HSE06 run on HfO2 [Pca21], Ti on Hf's site next to interstitial H finished: E_bind (Ti_Hf^• + H_i^• → (Ti_Hf–H_i)^••, positive if bound) = 0.19 eV, E_bind (Ti_Hf^× + H_i^• → (Ti_Hf–H_i)^•, positive if bound) = 0.20 eV, E_bind (Ti_Hf′ + H_i^• → (Ti_Hf–H_i)^×, positive if bound) = 0.54 eV, E_bind (Ti_Hf′ + H_i′ → (Ti_Hf–H_i)′′, positive if bound) = 0.00 eV, E_bind (Ti_Hf′′ + H_i′ → (Ti_Hf–H_i)′′′, positive if bound) = -0.02 eV